intermetallic Au$_{3}$Sn (Pm$\bar{3}$m, cubic) / DFT-LDA / formation energy per atom: 0.0 eV per atom
Sc$_{2}$GaAlO$_{6}$ (scandium gallium aluminum oxide) (P$\bar{6}$m2, hexagonal) / DFT-LDA (remark: doubtful: it includes the strain energy of another functional's geometry) / formation energy per atom: -3.3 eV per atom
MgGe2O3 (P4mm) / r2SCAN meta-GGA (remark: doubtful: it includes the strain energy of another functional's geometry) / formation energy per atom: -1.6 eV per atom
MoSnS$_{4}$ (molybdenum tin sulfide) (C2/m, monoclinic) / MACE-MPA-0 (machine-learned potential) (remark: doubtful: it includes the strain energy of another functional's geometry) / formation energy per atom: -0.4 eV per atom
Co3Pt2Ni3 (P4mm) / rev-vdW-DF2 / formation energy per atom: -0.1 eV per atom
GdZn$_{2}$Ge (gadolinium zinc germanide) (Pnma, orthorhombic) / PBE+U / formation energy per atom: -0.3 eV per atom
intermetallic Co$_{6}$PdNi (Pm, monoclinic) / DFT (PBEsol) / formation energy per atom: 0.1 eV per atom
NaMoC$_{3}$ (sodium molybdenum carbide) (Pm$\bar{3}$m, cubic) / DFT (PBEsol) (remark: doubtful: it includes the strain energy of another functional's geometry) / formation energy per atom: 1.5 eV per atom
Br$_{2}$MoN$_{2}$Nb (P$\bar{6}$m2, hexagonal) / PBE+D3(BJ) / formation energy per atom: -0.2 eV per atom
La$_{2}$TiNiO$_{6}$ (lanthanum titanium nickel oxide) (Fm$\bar{3}$m, cubic) / DFT (PBEsol) / formation energy per atom: -2.9 eV per atom
AgZnFeF6 (P321) / PBE+U / formation energy per atom: -2.3 eV per atom
ZrWO$_{5}$ (zirconium tungsten oxide) (Pmc2$_{1}$, orthorhombic) / rev-vdW-DF2 / formation energy per atom: -2.6 eV per atom
RbLiNb2S6 (R32) / DFT (PBEsol) / formation energy per atom: -0.9 eV per atom
intermetallic Ni$_{3}$Cu$_{3}$Sn$_{2}$ (R$\bar{3}$m, rhombohedral) / optB88-vdW (remark: doubtful: it includes the strain energy of another functional's geometry) / formation energy per atom: 0.0 eV per atom
intermetallic ScCd$_{3}$Ag$_{4}$ (Im$\bar{3}$m, cubic) / PET-OMat-S (machine-learned potential) / formation energy per atom: -0.1 eV per atom
BaMn$_{2}$HfO$_{6}$ (barium manganese hafnium oxide) (R3, rhombohedral) / DFT (PBE) / formation energy per atom: -2.4 eV per atom
intermetallic GdPtSn$_{2}$ (P4/mmm, tetragonal) / DFT (PBEsol) / formation energy per atom: -0.7 eV per atom
intermetallic Cu$_{2}$AuSn (F$\bar{4}$3m, cubic) / DFT (PBEsol) / formation energy per atom: 0.0 eV per atom
C$_{2}$Cr$_{4}$GeZn (P$\bar{6}$m2, hexagonal) / DFT (PBE) (remark: doubtful: it includes the strain energy of another functional's geometry) / formation energy per atom: -0.1 eV per atom
Ti$_{4}$AlN$_{5}$ (titanium aluminum nitride) (R$\bar{3}$m, rhombohedral) / MACE-MPA-0 (machine-learned potential) / formation energy per atom: -1.6 eV per atom
As2CoNiO6 (P4mm) / DFT (PBE) (remark: doubtful: it includes the strain energy of another functional's geometry) / formation energy per atom: -0.7 eV per atom
ordered Cd$_{0.75}$Zn$_{0.25}$Te (Cm, monoclinic) / MACE-MPA-0 (machine-learned potential) / formation energy per atom: -0.5 eV per atom
intermetallic TiCoIrAl (Pmmm, orthorhombic) / LAK (remark: doubtful: it includes the strain energy of another functional's geometry) / formation energy per atom: -0.7 eV per atom
Pb$_{3}$TiF$_{10}$ (lead titanium fluoride) (Pmmm, orthorhombic) / PET-MAD-S 1.6 (machine-learned potential) / formation energy per atom: -2.9 eV per atom